DFT results

According to PBEsol+U+V, La<sub>2</sub>FeVO<sub>6</sub> (space group #14) (element: V) has a mean U by linear response of 6.15 eV, a mean V to the ligands by linear response of 0.99 eV and a d share of the valence-band top by PBEsol+U+V of 41 %.